Calculated properties

monoclinic HfO2 in P21/c, Ti on Hf's site next to a vacancy of O, charge +2, on the O site with 3 Hf at 2.04 to 2.14 Å, atom: Ti with 6 O at 1.90 to 2.24 Å, part of the defect by r2SCAN meta-GGA => Bader charge of Ti (ground state) 2.28 e
CH2CC* → CHCC* + H* on Al/Sc-terminated Al3Sc(111) by harmonic transition-state theory on RPBE//rev-vdW-DF2 => log10 of the forward rate constant in s⁻¹ (200 °C) 7.3, log10 of the forward rate constant in s⁻¹ (300 °C) 8.2, log10 of the forward rate constant in s⁻¹ (400 °C) 8.8, log10 of the backward rate constant in s⁻¹ (300 °C, per site at unit coverages) 5.8
the reaction SiHBr* → SiBr* + H* on Si-terminated Mo3Si(110) by RPBE//rev-vdW-DF2 (remark: the top lies below the separated reactants or products) => activation barrier from the adsorbed reactant 0.18 eV
a-In–Ga–Zn–O with cation ratio In:Ga:Zn = 2:2:1, O atom (neighbours In at 2.08 Å (which has 6 O), In at 2.13 Å (5 O), In at 2.14 Å (6 O), In at 2.55 Å (6 O); 2.46 Å from the defect) at interstitial H (charge -1; as H on metal; nearest metals In at 1.9 Å, In at 2.0 Å, Ga at 2.8 Å, Ga at 3.0 Å and In at 3.3 Å) by r2SCAN meta-GGA (remark: not checked against measurements; a learned potential made the glass; usually not the lowest form at this charge; without the cell's charged background, about 0.2 eV higher per unit of positive charge; with the core hole its sign may differ) => initial-state O 1s binding-energy shift (relative to its element's mean in the defect-free film) -0.64 eV, initial-state O 1s binding-energy shift (relative to the same atom without the defect) -0.40 eV
Pt2LaB in #180, r2SCAN structure by r2SCAN with spin–orbit coupling + Boltzmann transport with a constant mean free path (remark: the same calculation in r2SCAN missed its lab check; a component's sign depends on the scattering that is assumed) => ordinary weak-field Hall coefficient at 295 K (negative if electron-like) (field along a) 2.72 ×10⁻¹⁰ m³/C, ordinary weak-field Hall coefficient at 295 K (negative if electron-like) (field along c) -22.1 ×10⁻¹⁰ m³/C, ordinary weak-field Hall coefficient at 295 K (negative if electron-like) (averaged over directions) -5.55 ×10⁻¹⁰ m³/C
complexation equilibrium [Mg(H2O)6]²⁺ + C2H6O7P2²⁻ ⇌ [Mg(C2H6O7P2)(H2O)4] + 2 H2O in water, ligand, in any protonation state: 1-hydroxyethane-1,1-diphosphonate by ωB97M-V/SMD//B3LYP-D4 with 12 explicit outer waters (remark: this method missed its lab check; the method's mean absolute error on like measurements is 1.8 log units) => log10 of the binding constant at 25 °C 6.4, standard Gibbs energy of reaction at 25 °C -36.8 kJ/mol
H/Si0.5Ge0.5(100)-(2×1) (two H per dimer, one on each atom), GeH4 adsorbed, 1.22 nm² cell, gas at 10 Pa by transition-state theory on rev-vdW-DF2//r2SCAN+rVV10 (remark: not checked against measurements; one random arrangement of the alloy) => log10 of the equilibrium fractional coverage by the intact molecule, ignoring reactions (250 °C) -8.7
TiSi2 in #70, Rh_i diffusion, axes a < b < c by RPBE on r2SCAN geometries (remark: not checked against measurements) => migration barrier (in all three dimensions) 1.03 eV, solution energy at the highest saddle (against bulk Rh) 2.48 eV